Calculated properties

amorphous In-Ga mixed oxide with a molar In-to-Ga ratio of 1:1, O atom (neighbours Ga at 1.90 Å (which has 5 O), In at 2.13 Å (5 O), In at 2.14 Å (6 O), In at 2.38 Å (7 O)), defect-free, quenched sample 8, 1 eV broadening, energy scale calibrated to ZnO's measured peak by r2SCAN with half a core hole (remark: not checked against measurements; a learned potential made the glass) => O K-edge absorption intensity at the top of peak 1 of 2 (as a cross section) 1.15 Mb, cross section at the 2nd of 2 maxima in the O K-edge NEXAFS 1.03 Mb
bixbyite In₂O₃ (Ia3̄), Ga_{In}–Mo_{In} center, charge +2, spin 1/2, on the In site with 6 O at a mean 2.19 Å and the In site with 6 O at a mean 2.19 Å, about C1 symmetry, nucleus: In with 6 O at 2.15 to 2.35 Å, 3.36 Å from the atom with the most spin by DD-PBE0 on HSE06 geometries => indium-115 quadrupole coupling constant eQV_zz/h 207 MHz, spin density integrated over the atom's Voronoi cell 0.003 electrons
low-cristobalite SiO₂(101) carrying 4.9 non-geminal silanols per nm², one impact of a neutral 50 eV Ar atom, incident along the normal, aimed at a point 0.1 Å from the highest Si atom, on a line that passes 0.87 Å from O at the top and 1.68 Å from H 0.1 Å above the top, slab at 0 K, depths below the host's highest atom, negative above it by r2SCAN molecular dynamics (remark: one trajectory, not a mean) => kinetic energy of the substrate at t = 201.2 fs 9.97 eV, kinetic energy of the substrate at t = 281.8 fs 8.77 eV
an extra Rh atom in amorphous SiO2 of ordinary density, built by bond switching, charge +3, Fermi level at mid-gap, mean over cells' lowest sites by r2SCAN+rVV10 on r2SCAN geometries (remark: not checked against measurements; the glass is a bond-switching model) => E_sol (ref. bulk Rh) 10.68 eV, insertion energy relative to an isolated Rh atom 4.89 eV
splitting of the Si–N linkage of Si(NHSiH₃)F₂-NHSiH₃ (a molecular model of silicon nitride) by a pair of HF molecules in aqueous media, 3 further explicit waters, etchant at 1 mol/L, its parts already together, an alternative to the lowest path found, associative path by r2SCAN-D4/SMD//B3LYP-D4 (remark: this method missed its lab check; rough, as a constrained structure stands in for a saddle; ωB97M-V's Si-N barriers are far below those from measured etch rates) => overall free-energy barrier ΔG‡ (25 °C, largest climb from the reactants or any earlier minimum) 47.8 kJ/mol
NH₂ adsorbed on NH-precovered Ru(101̄5) with 8.9 NH per nm², 1.35 nm² cell by r2SCAN+rVV10//rev-vdW-DF2 (remark: the same calculation in rev-vdW-DF2 missed its lab check on clean surfaces) => E_form using NH₃ gas and H₂ gas as references -0.79 eV, weakening of adsorption relative to the clean surface (positive if weaker) 0.58 eV
gaseous PF2Cl, name: chlorodifluorophosphine by binary-encounter-Bethe (BEB) theory on G0W0 levels//ωB97X-D3(BJ) (remark: not checked against measurements) => electron energy at the peak of the ionisation cross section 88 eV
orthorhombic ZrSi₂ (Cmcm), Ta_{Si}, the lowest of the inequivalent sites by RPBE on r2SCAN geometries (remark: not checked against measurements) => Ta impurity formation energy, referenced to bulk Ta and bulk Si 1.61 eV
4H-SiC (P63mc), S on C's site next to interstitial O, 4H polytype, charge 0, on the C site with 4 Si at 1.89 Å, atom: O with 3 Si at 1.74 to 1.77 Å, part of the defect by r2SCAN => QTAIM atomic charge of O in the ground state -1.68 e
amorphous-phase Si₂N₂O, reaction Si-N + H2S → Si-SH + H-N of one molecule with one Si-N bond, at one 1.69 Å bond picked as typical, with the attacked Si bonded to 3 N and 1 O, and the leaving N to 3 Si at angles of 121° and 139° to the bond, with the molecule beside it, before it reacts by r2SCAN+rVV10 (remark: a learned potential made the glass; other bonds change too) => distance of the departing nitrogen atom from the attacked silicon atom 1.73 angstrom, distance between the attacked Si and the S of the molecule 2.40 angstrom, distance of the transferred hydrogen atom from the molecule's sulfur atom 1.34 angstrom, distance between the leaving-group nitrogen and the transferring hydrogen 2.52 angstrom
the aqueous cleavage of the In-As bond of In(OH)2(H2O)-AsH2 (a cluster model of InAs) by acetic acid, 3 further explicit waters, etchant at 1 mol/L, a path on which the metal first binds the new group by LC-ωPBE-D3(BJ)/SMD//B3LYP-D4 (remark: this method missed its lab check; the change with temperature is unreliable; the metal has fewer neighbors than in many solids, so may react far more easily than its film; the metal may hold too few waters; ωB97M-V's barriers on metals are below measured ones) => base-10 logarithm of the per-bond Eyring rate in s⁻¹ at 80 °C and an etchant concentration of 1 mol L⁻¹ 0.3
amorphous In-Ga-Zn oxide (In:Ga:Zn = 3:2:1), O atom (bonded to 2 In and 1 Ga; 3.49 Å from the defect) at an O vacancy (charge +2; the missing O was bonded to 1 In, 2 Ga and 1 Zn; nearest metals In at 2.3 Å, Ga at 2.3 Å, Ga at 2.4 Å, Zn at 2.9 Å and Ga at 3.0 Å) by HSE06 on r2SCAN geometries (remark: such values missed their lab check; a learned potential made the glass) => ¹⁷O C_Q 5.01 MHz